Calculated properties

Co$_{2}$MnSi (#123), point defect $\mathrm{Al_{Si}}$, substituted fraction x = 1/8 by DFT-PBEsol -> ΔE$_{sub}$ 0.11 eV
MAX-phase GaTa$_{2}$C, point defect $\mathrm{Ge_{Ga}}$, substituted fraction x = 1/8 by DFT-HSE06 (remark: doubtful) -> ΔE$_{sub}$ 0.37 eV